Formula	System	Functional	Remark	Energy of the unreacted molecule adjacent to the bond vs. the isolated molecule and guest-free glass [eV]
Y2Si2O7 with an amorphous structure	reaction Si-O + NH3 → Si-NH2 + H-O of one molecule with one Si-O bond, for cleavage of one typical Si–O bond of length 1.64 Å, Si center bound to 4 O, departing O bound to 2 Si and 1 Y, angles at O of 101° and 121° to the bond	r2SCAN+rVV10	not checked against measurements; a learned potential made the glass; other bonds change too; the search is unsure in glasses with a metal; includes a lasting rearrangement of the glass	2.17
Si-rich a-SiN:H with 13 at.% H (Si52N56H16 model)	reaction Si-Si + NH3 → Si-NH2 + H-Si of one molecule with one Si-Si bond, one typical site, d(Si–Si) = 2.34 Å, attacked Si bound to 3 N + 1 Si, leaving Si to 2 N + 2 Si, ∠(attacked–leaving–neighbor) = 98°, 118°, 121°	r2SCAN+rVV10	not checked against measurements; the glass is a bond-switching model; other bonds change too	1.03